formula, symmetry, system, theory, remark, result
PtTe, R-3m, "Ge substituting for Te, 1 in 14", r2SCAN+D3(BJ), -, mean density of states in a window of roughly ±0.4 eV centred on E_F 0.424 states/eV per atom
MnPtNi₄, P2/m, -, r2SCAN+SOC, -, mean density of states in a window of roughly ±0.4 eV centred on E_F 0.814 states/eV per atom; maximum local spin moment 3.771 μB; maximum absolute site-resolved orbital moment m_orb 0.058 μB
La₄Pd₃Ag, Pmm2, "Co_Pd (site 1 of 3), 1 in 12", DFT-r2SCAN, -, mean density of states in a window of roughly ±0.4 eV centred on E_F 0.804 states/eV per atom
MgSc₃In₂, P3̄m1, -, DFT-HSE06, -, mean density of states in a window of roughly ±0.4 eV centred on E_F 0.526 states/eV per atom
YScCSe, P6₃mc, "Yᵢ[0], 32-atom cell", DFT-PBEsol, -, mean density of states in a window of roughly ±0.4 eV centred on E_F 0.267 states/eV per atom
Y₂IrPdC, P4/mmm, -, DFT-PBEsol, -, mean density of states in a window of roughly ±0.4 eV centred on E_F 0.422 states/eV per atom
Zn₂Au₁₀Ga₉Sb₉, P31m, close pair, DFT-HSE06, -, mean density of states in a window of roughly ±0.4 eV centred on E_F 0.310 states/eV per atom
Rh2Pd, P-3m1, "Au substituting for Pd, 1 in 9", DFT (LDA), -, mean density of states in a window of roughly ±0.4 eV centred on E_F 1.592 states/eV per atom
VPt₈, I4/mmm, -, WC, -, mean density of states in a window of roughly ±0.4 eV centred on E_F 1.042 states/eV per atom
Al₄Hf₂ZrC₆, R3m, "Si_C (site 2 of 6), 1 in 24", DFT-PBEsol, -, mean density of states in a window of roughly ±0.4 eV centred on E_F 0.132 states/eV per atom
BaPt4Ge12, Im-3, "Al substituting for Ge, 8.33% Al", DFT-HSE06, -, mean density of states in a window of roughly ±0.4 eV centred on E_F 0.374 states/eV per atom
Hf₂IrAl₃, R3̄m, "Hf_Al[0], 24-atom cell", DFT-HSE06, -, mean density of states in a window of roughly ±0.4 eV centred on E_F 0.505 states/eV per atom
Ti2NiB2, P4/mbm, "Co substituting for Ni, 1 in 8", HISS, -, mean density of states in a window of roughly ±0.4 eV centred on E_F 0.281 states/eV per atom
SrMgZn₂Ge₂, P3̄m1, "Mg_Ge[0], 24-atom cell", DFT-r2SCAN, -, mean density of states in a window of roughly ±0.4 eV centred on E_F 0.230 states/eV per atom
IrB, P6̄m2, "Cl_B, 1 in 18", DFT-HSE06, -, mean density of states in a window of roughly ±0.4 eV centred on E_F 0.198 states/eV per atom
PtAg7, Fm-3m, "neutral Ag vacancy (next to 10 Ag and 2 Pt), 32-atom cell", HSE12s, -, mean density of states in a window of roughly ±0.4 eV centred on E_F 0.205 states/eV per atom
W3RhB3, Cmcm, "S substituting for B (next to 2 B), 1 in 18", HSE12s, -, mean density of states in a window of roughly ±0.4 eV centred on E_F 0.292 states/eV per atom
VHf₄TaC₆, P1, "neutral vanadium-on-Hf antisite (site 3 of 4), 36-atom cell", DFT-r2SCAN, -, mean density of states in a window of roughly ±0.4 eV centred on E_F 0.324 states/eV per atom
Pt₅Ni₃Si₈, Pm, "V_Si[0] (site 6 of 8), 32-atom cell", vdW-DF3-opt2, -, mean density of states in a window of roughly ±0.4 eV centred on E_F 0.268 states/eV per atom
FeAl2, Fd-3m, "Sn substituting for Al (14-fold site), 1 in 16", HISS, -, mean density of states in a window of roughly ±0.4 eV centred on E_F 0.232 states/eV per atom; DOS spin polarization near E_F 36.86 %; total magnetic moment per cell 15.07 μB; maximum local spin moment 2.392 μB
Ti2ZnN, P63/mmc, -, DFT-HSE06, -, mean density of states in a window of roughly ±0.4 eV centred on E_F 0.343 states/eV per atom
AsS, C2/m, "Fᵢ[0], 36-atom cell", OFR2, -, mean density of states in a window of roughly ±0.4 eV centred on E_F 0.106 states/eV per atom
Hf₂Ti₄In₂C, I4/mmm, "Hfᵢ[0], 36-atom cell", DFT-r2SCAN, -, mean density of states in a window of roughly ±0.4 eV centred on E_F 0.834 states/eV per atom
WC-type MoN, -, "Br_N, 3.7% Br", DFT-PBEsol, -, mean density of states in a window of roughly ±0.4 eV centred on E_F 0.572 states/eV per atom
Nb6MnRh, Pm-3, "neutral Rh-on-Nb antisite, 32-atom cell", r2SCAN+rVV10, "doubtful: the cells may be in different spin or electronic states, so their differences needn't come from the stated change", mean density of states in a window of roughly ±0.4 eV centred on E_F 0.927 states/eV per atom; DOS spin polarization near E_F -11.62 %; total magnetic moment per cell 8.54 μB; maximum local spin moment 3.374 μB
Cd₂OTe, I4̄2d, -, DFT-PBEsol, -, mean density of states in a window of roughly ±0.4 eV centred on E_F 0.214 states/eV per atom
MgIn₂Ga₉, P4/mmm, "V_Ga[0] (site 1 of 4), 24-atom cell", HSE12s, -, mean density of states in a window of roughly ±0.4 eV centred on E_F 0.350 states/eV per atom
ordered MoP₀.₇₅As₁.₂₅, Cm, "Ge_As (site 3 of 5), 1 in 15", DFT-PBEsol, -, mean density of states in a window of roughly ±0.4 eV centred on E_F 0.328 states/eV per atom
Y₆AlSb₂, P6̄2m, "Al_Sb[0], 27-atom cell", DFT-HSE06, -, mean density of states in a window of roughly ±0.4 eV centred on E_F 0.934 states/eV per atom
In₄NP₂As, Pmm2, "Te_P, 1 in 8", HSE12, -, mean density of states in a window of roughly ±0.4 eV centred on E_F 0.084 states/eV per atom
W₂TiSi₂C₅, R3m, "Ti_W[0] (site 2 of 2), 40-atom cell", r2SCAN+D3(BJ)-ATM, -, mean density of states in a window of roughly ±0.4 eV centred on E_F 0.341 states/eV per atom
rock-salt InP, -, "Mg_In, 1 in 16", DFT-r2SCAN, -, mean density of states in a window of roughly ±0.4 eV centred on E_F 0.475 states/eV per atom